Simulation summary

Within ωB97M-V//ωB97X-D3(BJ), the gas-phase dissociation Ti(OH)⁺ → Ti + OH⁺ (remark: not checked against measurements; a ground state's spin is unsure) is found to have a D(0 K) of 11.00 eV.
the Σ41 (540)[001] symmetric tilt grain boundary in fcc Ag was studied in r2SCAN + Landauer transport (remark: this method missed its lab check; a lower structure may exist; may depend on the cell's size), where its areal resistance equals 0.0728 fΩ m², its 1 − T̄ (T̄ = mean electron transmission probability) equals 6.18 % and its area-normalised Landauer conductance, G/A equals 0.8486 ×10¹⁵ S/m².